First-principles data

[r²SCAN+D3(BJ)-ATM] Sr2GeO4 [Ama2]: lowest optical phonon at the zone centre (negative if imaginary) = 76.68 cm⁻¹, mean electronic relative permittivity = 3.181, long-wavelength refractive index (mean over directions) = 1.784
[DFT (PBEsol)] NiAuTe [F-43m], on the lattice of NiCuTe: lowest optical phonon at the zone centre (negative if imaginary) = 144.2 cm⁻¹
[r2SCAN meta-GGA] CaSnZn [No. 186], at 0.5 GPa: lowest optical phonon at the zone centre (negative if imaginary) = 91.27 cm⁻¹
[HSE06 hybrid DFT] MoV6 [No. 148], +1.5% biaxial strain in the (0001) plane: calculated band gap = 0.00 eV
[r2SCAN meta-GGA] Al4YZr5 [No. 123]: volume = 20.7 Å³ per atom
[MACE-MPA-0 (machine-learned potential)] GaMn [No. 198], at 5 GPa (remark: without LO-TO splitting): top optical phonon = 250 cm⁻¹
[MACE-MPA-0 (machine-learned potential)] Pt2W [No. 139] (remark: without LO-TO splitting): top optical phonon = 154 cm⁻¹
[WC] AlB3P2Sb2 [No. 35]: density of states within about 0.2 eV of the Fermi level = 0.034 states/eV per atom
[DFT (PBEsol)] Li2TlPBr6 [R-3]: lowest optical phonon at the zone centre (negative if imaginary) = 33.31 cm⁻¹, mean electronic relative permittivity = 4.881, long-wavelength refractive index (mean over directions) = 2.209
[r²SCAN+rVV10] NbSe6SnTa [No. 156] (remark: without LO-TO splitting): top optical phonon = 291 cm⁻¹
[PET-OMat-S (machine-learned potential)] AlGeY [No. 63]: energy of formation = -0.53 eV per atom
[PET-OMAD-S (machine-learned potential)] N2RuTa [No. 150]: energy of formation = -0.40 eV per atom
[DD-r²SCANH] ordered Ga0.8Al0.2P0.8As0.2 [No. 44], +1.6% biaxial strain in the (010) plane, other dimensions held: calculated smallest direct gap = 2.203 eV
[DFT (PBEsol)] InGaP2 [P3m1]: calculated smallest direct gap = 0.606 eV [experiment: Ga0.5In0.5P (alloy, F-43m): band gap 1.85 eV (direct)]
[r2SCAN meta-GGA] Al2La6O [No. 225]: density of states within about 0.2 eV of the Fermi level = 0.846 states/eV per atom
[DFT (PBEsol)] Li4SrBi2 [R-3m] (remark: doubtful): mean electronic relative permittivity = 11.48, mean lattice thermal conductivity at 300 K = 2.123 W/(m K), lattice thermal conductivity across the c axis at 300 K = 2.412 W/(m K), lattice thermal conductivity along the c axis at 300 K = 1.547 W/(m K), mean lattice thermal conductivity at 300 K with a single isotope of each element = 2.129 W/(m K), long-wavelength refractive index (mean over directions) = 3.388